DFT results

formula, space group, system, functional, remark, result
Sc3Au2Zn2In2, Cm, -, HSE06, -, formation enthalpy -0.58 eV/atom
NbIrSi, Imma, -, MACE-MPA-0 (machine-learned potential), -, compression modulus 241 GPa
P2S2Te, I4/mmm, -, r2SCAN, -, D(E) averaged from about 0.2 eV below to about 0.2 eV above EF 0.400 states/eV per atom
zinc metagermanate (ZnGeO3), Amm2, -, GW (G0W0 from HSE06), -, calculated lowest direct bandgap 4.530 eV
PtAu15, P-6m2, -, LDA, -, D(E) averaged from about 0.4 eV below to about 0.4 eV above EF 0.335 states/eV per atom
Hf2GeAs3, P-4m2, -, PBEsol, -, compression modulus 124 GPa
Fe6SiGe, P4/mmm, spins alternating (100) planes, r2SCAN, doubtful: it includes the strain energy of another functional's geometry, ΔE relative to the FM-initialized calculation 198.8 meV per Fe atom
Fe-langasite Sr3Fe3Si2NbO14, -, magnetic configuration: parallel, PBEsol+U, -, magnetization M 0.65 μ_B/atom